First-principles data

According to LAK on r2SCAN geometries, a Ga atom (bonded to 4 O and 1 H; to 5 O without the defect; 1.83 Å from the defect) at an O vacancy holding one H (charge +1; as H on metal; the missing O was bonded to 1 In, 1 Ga and 1 Zn; nearest metals Zn at 1.9 Å, Ga at 2.0 Å, In at 2.2 Å, Ga at 2.6 Å and Ga at 2.9 Å) in InGaZnO4 with an amorphous structure (remark: such values missed their lab check; a learned potential made the glass) has a ⁷¹Ga QCC (C_Q) of -12.8 MHz.